Computed values

r²SCAN+rVV10 gives F-43m CuBr(110) on P-4m2 AlInAs2(100) [zincblende (110)] a work of separation W_sep of 0.95 J m⁻², a d_min across the interface of 2.30 Å and an interfacial dipole of -0.29 eV.
r²SCAN+rVV10 gives Yb (111) covered by V₃Ge (111) an ideal work of separation of 2.66 J m⁻² and a minimum atom–atom distance between film and substrate of 2.85 Å.
r²SCAN+rVV10 predicts that tetragonal PbTiO₃ (100) covered by tetragonal ZrO₂ (001) has an ideal work of separation of 1.41 J m⁻², a minimum atom–atom distance between film and substrate of 1.92 Å and an interfacial dipole of 0.81 eV.
r²SCAN+rVV10 gives AlF₃ (101̄4) covered by HoAuSn (110) an ideal work of separation of 1.21 J m⁻², a minimum atom–atom distance between film and substrate of 2.14 Å and an interfacial dipole of -2.49 eV.
r²SCAN+rVV10 predicts that InSbS₃ (001) covered by K₂O (111) has an ideal work of separation of 0.31 J m⁻², a minimum atom–atom distance between film and substrate of 3.20 Å and an interfacial dipole of -2.10 eV.
r²SCAN+rVV10 predicts that Tl (0001)/TaN-ended TaN (112̄1) (ε-TaN structure) has an ideal work of separation of 1.46 J m⁻², an interfacial work of adhesion (bounded above by 2γ of the metal) of 0.94 J m⁻², a θ_c of 0 deg and an equilibrium interfacial distance d_0 of 2.34 Å.
r²SCAN+rVV10 predicts that Sr (111)/Ga-ended Ti₂GaC (0001) (211 MAX structure) has an ideal work of separation of 1.83 J m⁻², an interfacial work of adhesion (bounded above by 2γ of the metal) of 0.86 J m⁻², a θ_c of 0 deg and an equilibrium interfacial distance d_0 of 2.40 Å.
r²SCAN+rVV10 gives WSe₂ (0001) covered by K₂SiF₆ (111) an ideal work of separation of 0.23 J m⁻², a minimum atom–atom distance between film and substrate of 3.30 Å and an interfacial dipole of -0.21 eV.